a free-standing (112) film of 8 cation layers cut from tetragonal (P42/nmc) HfO2, indexed on a 3.6 × 3.6 × 5.2 Å cell, with 2 H2O taken up on each face per 36 Å² cell / r2SCAN+rVV10 (remark: not checked against measurements; it may have no barrier to the lower form; sensitive to the arrangement of H; only metastable; the k-mesh can miss a band edge) / electron affinity from the bulk CBM, averaged over both surfaces: 1.33 eV